DFT results

| Compound | Symmetry | Case | Functional | Remark | Result |
|---|---|---|---|---|---|
| the reaction MoO2F2* + Si(CH3)3* → MoO2F* + SiF(CH3)3* on Mo(110) | - | - | harmonic transition-state theory on RPBE//rev-vdW-DF2 | only an estimate, as no saddle converged; further bonds break past the saddle | common logarithm of the rate constant of the back reaction in s⁻¹ per site, at 300 °C and unit coverages -5.4 |
| the gas-phase dissociation PO(OH)⁺ → PO + OH⁺ | - | - | ωB97M-V//ωB97X-D3(BJ) | not checked against measurements | dissociation energy at 0 K 6.81 eV |
| loss of Cl⁻ from the loosely bound ClNO⁻ complex to give NO in the gas phase | - | - | ωB97M-V//ωB97X-D3(BJ) | not checked against measurements | dissociation energy at 0 K 0.18 eV |
| N_O defect in a-In-Ga-Zn-O with a cation ratio of In:Ga:Zn = 5:1:3 | - | charge +1, as N bonded to an O, with O bonded to In at 2.22 Å, In at 2.26 Å, Zn at 2.37 Å, and N bonded to Ga at 1.87 Å, Zn at 1.93 Å, In at 2.24 Å | r²SCAN | a learned potential made the glass | oxygen–nitrogen bond length 1.533 Å; highest harmonic vibrational frequency of the defect atoms (host fixed) 780 1/cm; Bader charge on that O atom -0.90 e; Bader charge on that N atom -0.93 e |
| reaction Mn(OH)2(g) + e⁻ → Mn(OH)(g) + OH⁻(g) | - | - | PBE0-D3(BJ)//ωB97X-D3(BJ) | not checked against measurements | thermochemical threshold at 0 K 2.66 eV |
| zinc blende InAs | - | indium-site beryllium, charge -1, no free-carrier scattering, 1e20 defects/cm³ | HSE06 (partly with r²SCAN force constants) + T-matrix and Boltzmann transport | the same calculation in r2SCAN missed its lab check on dopants that give free carriers; the defect's scattering is probably a little low | LTC at 300 K with a 20 nm boundary MFP 2.84 W m⁻¹ K⁻¹; LTC at 300 K with a 100 nm boundary MFP 5.95 W m⁻¹ K⁻¹; LTC at 300 K with a 1000 nm boundary MFP 12.2 W m⁻¹ K⁻¹ |
| gas-phase reaction AlH2Me → AlHMe + H | - | - | a collision-limit estimate on PBE0-D3(BJ) | not checked against measurements | log₁₀ of the upper-bound high-pressure-limit rate coefficient in s⁻¹ at 200 °C -19.8; log₁₀ of the upper-bound high-pressure-limit rate coefficient in s⁻¹ at 300 °C -13.3; log₁₀ of the upper-bound high-pressure-limit rate coefficient in s⁻¹ at 400 °C -8.8 |
| CH2N(a) → HCN(a) + H(a) on the Ru(10-11) facet | - | - | r²SCAN+rVV10//rev-vdW-DF2 | the same calculation in rev-vdW-DF2 missed its lab check | barrier height from the adsorbed reactant to the transition state 0.40 eV |
| gaseous SiF2Br | - | name: bromodifluorosilyl radical | binary-encounter-Bethe (BEB) theory on Hartree-Fock orbitals with an ωB97M-V threshold | not checked against measurements | Maxwellian electron-impact ionization rate coefficient at Te = 2 eV 1.5e-16 m³/s; Maxwellian electron-impact ionization rate coefficient at Te = 3 eV 1.3e-15 m³/s; Maxwellian electron-impact ionization rate coefficient at Te = 5 eV 9.1e-15 m³/s; Maxwellian electron-impact ionization rate coefficient at Te = 10 eV 5e-14 m³/s |
| bare WC(0001), ending in W | - | reaction SiMe3(NMe2) → C5H14NSi* + H* (by C-H scission; SiMe3(NMe2) = (dimethylamino)trimethylsilane), 0.88 nm² cell | r²SCAN+rVV10 | this method missed its lab check on barriers; a lower, reacted state exists | activation barrier relative to the adsorbed state 0.32 eV |
| Al2SiO5 in the amorphous state | - | reaction Al-O + H2O → Al-OH + H-O of one molecule with one Al-O bond, at one 1.92 Å bond picked for a low transition state, with the attacked Al bonded to 5 O, and the leaving O to 3 Al at angles of 124° and 127° to the bond, before the molecule comes | r²SCAN+rVV10 | a learned potential made the glass | q_Bader(attacked Al) 2.51 e; net Bader charge on the departing O -1.66 e |
| diamond cubic Si | Fd-3m | Pt on Si's site next to interstitial C, charge +1, spin 1/2, about Cs symmetry, nucleus: Si with 1 C at 1.81 Å and 3 Si at 2.34 to 2.39 Å, 1.81 Å from the atom with the most spin | HSE | the isotropic part lacks core polarization | ²⁹Si HFC Axx (principal value of smallest magnitude) 29.5 MHz; intermediate-magnitude principal value of the ²⁹Si hyperfine tensor 29.5 MHz; largest-magnitude principal value of the ²⁹Si hyperfine tensor 31.9 MHz |
| tetragonal perovskite BaTiO3 | - | titanium-site molybdenum | r²SCAN | the perfect host is probably unstable at 0 K | Bader charge on Mo for defect charge state q = +2 2.83 e; Bader charge on Mo for defect charge state q = -1 2.08 e |
| single gas-phase pair of neutral Cl and Ba atoms | - | lowest electronic state found, spin-unrestricted | scalar-relativistic r²SCAN | - | 2M_S at R = 0.8 Å 1; 2M_S at R = 0.9 Å 1; 2M_S at R = 1 Å 1; 2M_S at R = 1.1 Å 3; 2M_S at R = 1.2 Å 3; 2M_S at R = 1.3 Å 3 |
| H at an interstitial site in amorphous In-Zn oxide (In:Zn = 1:3 at. ratio) | - | 153-atom sample no. 4 | HSE06 + transition-state theory with r²SCAN prefactors | a learned potential made the glass; the activation energy is too high, to judge by measurements; the highest saddle's energy is only estimated | log10 of the defect diffusion coefficient in cm²/s for charge state +1 at 100 °C -14.8; log10 of the defect diffusion coefficient in cm²/s for charge state +1 at 200 °C -11.9; log10 of the defect diffusion coefficient in cm²/s for charge state +1 at 300 °C -10.0; log10 of the defect diffusion coefficient in cm²/s for charge state +1 at 400 °C -8.7 |
| amorphous In-Ga oxide (In:Ga = 1:2) | - | O atom (bonded to 2 In and 1 Ga; 3.25 Å from the defect) at an O vacancy (charge +2; the missing O was bonded to 4 In; nearest metals In at 2.0 Å, In at 2.2 Å, In at 2.5 Å, Ga at 3.2 Å and In at 3.5 Å) | HSE06 on r²SCAN geometries | such values missed their lab check; a learned potential made the glass; includes a lasting rearrangement of the glass | nuclear quadrupole coupling constant C_Q of ¹⁷O 5.58 MHz |
| SiO2 on (001) silicon (model 4) | - | O atom (bonded to 2 Si at 1.60 Å with an angle of 148°; 3.4 Å from the defect's centre; 6.6 Å into the amorphous SiO2 from the interface) at a Si dangling bond (backed by three O) (charge 0; spin moment 1 μB; 3.3 Å into the amorphous SiO2 from the interface) in a stack | PBEsol ΔSCF on HSE06 geometries | atoms' shifts narrowly missed their lab check; one small model of the interface | initial-state O 1s CLS vs. the mean line of the defect-free a-SiO2 interior -0.10 eV; O 1s CLS, screening part (ref. mean line inside defect-free a-SiO2) 0.00 eV |
| additional F atom in a-Ti37Al27C36 | - | in one cell, at the highest saddle of the easiest endless path, with nearby atoms Al 1.78, Ti 2.06, Al 2.21 Å away | r²SCAN | a learned potential made the glass | QTAIM charge on F -1.00 e; approx. partial volume V_F 12.1 Å^3; displacement of the most displaced host atom (Al) 0.86 Å |
| fcc Cu(001) / Ru-terminated CsCl-type RuAl(001) junction | - | listed from the bottom up, matched at 13:10 surface cells, strained by up to 1.7%, each crystal's close-packed rows turned from the last one's by 15° | r²SCAN + Landauer transport | this method missed its lab check on sharp joins of pure metals; an idealized interface; a layer is distorted or partly rebuilt; a lower structure may exist | resistance-area product 1.46 fΩ m²; average probability that an electron coming from the lower Cu is reflected 60.8 %; average reflection probability of electrons arriving from the overlying RuAl 64.9 %; specific Landauer conductance (per unit area) 0.4297 ×10¹⁵ S/m² |
| hydroxylated α-Al2O3(0001), with 15.3 bridging OH per nm² | - | Zn atom (bonded to 2 Cl, and to 2 O of the surface) of intact adsorbed ZnCl2, coverage 0.73 per nm² | HSE06 ΔSCF on r²SCAN+rVV10 geometries | its lab check passed, but had no case like this; its calibration, in a metal, may not carry over | EB(Zn 2p3/2) (adsorbate-free surface E_vac = 0, calibrated to one experimental line) 1026.29 eV |
| Nb2O5 in the amorphous state | - | one H2 molecule, at one cell's lowest site, centred 2.79 Å from the nearest atom of the undisturbed glass, closest contact H to O 2.54 Å | PBE0-D3(BJ) on r²SCAN+rVV10 geometries | not checked against measurements; a learned potential made the glass | insertion energy (from the gas phase, negative when bound) -0.16 eV |
| clean NiSi(010) (Pnma setting, b the shortest axis) | - | Ga atom (in CH3Ga; bonded to C, and to 2 Ni and 2 Si of the surface) of reacted GaMe3 (split into CH3Ga (on Ni and Si) and 2 × CH3 (on Si)), coverage 0.89 per nm² | RPBE ΔSCF on r²SCAN+rVV10 geometries | its lab check passed, but had no case like this; the thin slab distorts; the surface is metastable, as it has a lower form; its calibration, in a metal, may not carry over; other products may be lower | Ga 2p3/2 core-level binding energy relative to EF (calibrated against one experimental peak) 1116.18 eV |
| amorphous InGaZnO4 (cooled at 270 K/ps) | - | O atom (bonded to 3 In and 1 Zn; 3.12 Å from the defect) at interstitial H (charge -1; as a hydroxyl; nearest metals Zn at 2.6 Å, In at 2.7 Å, In at 2.7 Å, In at 2.7 Å and In at 2.9 Å) | r²SCAN | not checked against measurements; a learned potential made the glass; it may ionize in a larger cell; metals trap two of the electrons, and in HSE06 such forms are almost never as stable as charge +1; without the cell's charged background, about 0.2 eV higher per unit of positive charge; with the core hole its sign may differ | initial-state O 1s core-level binding energy shift relative to the O average in the defect-free film -0.06 eV; initial-state chemical shift of the O 1s XPS binding energy from the same atom's defect-free value -0.23 eV |
| gaseous TeEt2 | - | name: diethyltellurium | CCSD(T)//ωB97X-D3(BJ) | not checked against measurements; the ion is at best metastable | adiabatic electron affinity (anion is a weakly bound complex of fragments) -0.26 eV; anion vertical detachment energy (anion consists of loosely bound fragments) 1.85 eV |